Calculated properties

Calculations on Ba₆Al₂Te₃O₁₈ (1 0 0) (Immm) with r2SCAN yield a surface energy per unit area of 0.89 J m⁻².
Calculations on a neutral Fe vacancy in Fe2NiAl3 (P2/m) with r2SCAN yield a vacancy-induced change in total magnetic moment of 0.82 μB.
With r²SCAN+rVV10, we obtain for MgIn₄ON₄ (Pmn2₁) a magnetization M of 0.00 μB/atom.
Calculations on monoclinic bismuth(III) oxide with r²SCANh yield a formation enthalpy of -1.24 eV per atom. In experiments on Bi2O3 (P21/c), the formation enthalpy is -1.196 eV/atom (298 K).
Calculations on BiMg2VO6 (Pnma) with r2SCAN yield a crystal density of 5.09 g/cm^3, an energy relative to the most stable decomposition products of 4 meV/atom and a cohesive energy per atom of 5.22 eV per atom. In experiments on BiMg2VO6 (Cmcm), the density is 5.093 g/cm³ (single crystal, calculated from X-ray cell, single-crystal X-ray diffraction).
With r²SCAN+rVV10, we obtain for HfTiMoO₇ (P2₁/m) a crystal density of 6.03 g/cm^3 and a cohesive energy per atom of 6.68 eV per atom.
With r2SCAN, we obtain for Hf₃₅TlSn₃GeC₂₈Sb₁₀ (R3) a computed bandgap of 0.00 eV.
Calculations on GaGeAsO₆ (1 0 0) (P4₂nm) with r2SCAN yield an ionization potential (semilocal DFT) of 8.56 eV and an electron affinity Eea calculated with a semilocal XC functional of 6.60 eV.
Calculations on LiNd₃CuTa(Te₂O₆)(SO₄)₄(TeO₃)₂ (P1) with r²SCAN+U yield a crystal density of 5.11 g/cm^3.
With r2SCAN, we obtain for Pb₂RhTaO₆ (Fm-3m) a magnetization M of 0.00 μB/atom.
Calculations on Mn₆Si₂B (P-62m) with r2SCAN yield a crystal density of 6.11 g/cm^3, an energy relative to the most stable decomposition products of 37 meV/atom, a cohesive energy per atom of 4.18 eV per atom and a total density of states (TDOS) at EF of 0.44 per eV per atom.
With r²SCAN+rVV10, we obtain for Ag₂ZnSiSe₄ (0 1 0) (Pc) a surface energy per unit area of 0.32 J m⁻².
Calculations on ZrRhSb (Pnma) (elements: metals) with r2SCAN yield a lowest energy change on exchanging the positions of two dissimilar atoms of 3.68 eV.
Calculations on AgTa₄S₈ (P6₃/mmc) with r2SCAN yield a formation enthalpy of -1.12 eV per atom.
Calculations on TaNbO₅ (1 0 1) (I4₁md) with r2SCAN yield a surface energy per unit area of 1.04 J m⁻².
With RPA, on RPBE's structures, we obtain for Pt₂Te (0001) (P6₃/mmc) a hydrogen adsorption energy in the random phase approximation of -0.41 eV.
Calculations on Zr₂₆Ni₂₇Sn₂₆Sb (F-43m) with r2SCAN yield an incompressibility of 129 GPa.
Calculations on K₃Mn₂H₂Cl₅ (Immm) with r²SCANh yield a magnetization M of 0.00 μB/atom.
With r2SCAN, we obtain for interstitial He in CaSc2O4 (Pnma) a binding energy Eb of one inserted He atom of -1.63 eV, a ΔV on adding one He atom of 4.0 Å3 and a net cell magnetic moment change ΔM for one added He atom of 0.00 μB.
With r2SCAN, we obtain for Ti9N11 (P4/mmm) a formation enthalpy of -1.71 eV per atom.
With r2SCAN, we obtain for Sc₂Cu₂Ag (1 0 5) (I4/mmm) a WF of 3.75 eV.
With r2SCAN, we obtain for Ca₈PtGe₁₅O₄₀ (Cm) a high-frequency dielectric constant ε∞ (r2SCAN) of 3.84.
Calculations on NaMg₂GaTe₄ (Pmn2₁) with an optimally tuned hybrid with spin-orbit coupling yield a computed bandgap of 3.20 eV.
With r2SCAN, we obtain for CmC2 (Cmcm) a crystal density of 11.57 g/cm^3, an energy relative to the most stable decomposition products of 63 meV/atom, a cohesive energy per atom of 6.51 eV per atom and a total density of states (TDOS) at EF of 0.16 per eV per atom.
Calculations on Ba₄Ge₂Te₃ (F-43m) with r²SCAN+rVV10 yield a computed bandgap of 0.06 eV.
Calculations on AcSn₃ (10-14) (R-3m) with r2SCAN yield a surface energy per unit area of 0.53 J m⁻².
Calculations on BaGa₂Te₄ (I422) with DD-r²SCANH with spin-orbit coupling yield an energy by which the lowest direct gap exceeds the band gap with the DD-r2SCANH functional of 0.60 eV.
Calculations on Mg₃Be₈Al₆Si₂N₁₆ (P-3m1) with r2SCAN yield a formation enthalpy of -1.32 eV per atom.
With r2SCAN, we obtain for Li₂Zn₂S₃ (P4₂/nmc) a formation enthalpy of -1.15 eV per atom.
With r2SCAN, we obtain for Na₃Sr₂Th₃F₁₈ (2 1 1) (I-43m) a surface energy per unit area of 0.69 J m⁻².
With r2SCAN, we obtain for Mg₃Si₂Te₆ (0001) (P-31c) a surface energy per unit area of 0.29 J m⁻².
With PBEsol, we obtain for YMgF5 (C2/c) a volume of 14.0 Å3/atom.